Computed values

1. D022 Pd$_3$Ta [I4/mmm], substitutional Sn on the Ta site (SnTa), doped with 20% tin: DFT (PBEsol) average DOS within approximately ±0.4 eV of the Fermi level 0.411 states/eV per atom
2. monoclinic CoMnP$_6$ [C2/m], neutral Mn vacancy (VMn), 32-site supercell: hybrid DFT (HSE06) average DOS within approximately ±0.4 eV of the Fermi level 0.149 states/eV per atom, degree of spin polarisation around E$_F$ -24.30 %, cell spin magnetic moment 8.412 Bohr magnetons, largest local magnetic moment (spin contribution) 3.285 Bohr magnetons